Computed values

Within MS2, SnGeSi6 (Amm2) (remark: doubtful: it includes the strain energy of another functional's geometry) is found to have an enthalpy of formation of 0.10 eV atom⁻¹.